Q: What does DFT-HSE06 give for HfNbCN [I4_1md] (remark: without LO-TO splitting)?
A: The highest-frequency Γ mode without LO–TO splitting is 660 cm⁻¹.

Q: What does SCAN0 give for NaAgF2 [C2/m]?
A: The computed band gap Eg is 4.60 eV.